Calculated properties

compound, symmetry, system, method, remark, result
hexagonal intermetallic Ru7Co(11-20) surface, P-6m2, thickness t = 5.4 Å, LDA, doubtful: it includes the strain energy of another functional's geometry, surface energy σ 4.02 J m-2
tetragonal intermetallic Ti4NiAg, P4/mmm, -, vdW-DF-cx, -, density of electronic states g(E) within roughly 0.4 eV on either side of the Fermi level 0.795 states/eV per atom
Hf4ZrS5Se5, Cm, "As substituting for Se (site 5 of 5), 1 in 10", PET-MAD-S 1.6+D3(BJ) (machine-learned potential), -, substitutional energy 2.07 eV
tetragonal lanthanum nickel phosphide La2Ni3P4, P-4m2, "neutral Ni vacancy (VNi) (site 2 of 3), relative to the pure elements, supercell of 36 atoms", PBEsol, -, ΔE_f 1.16 eV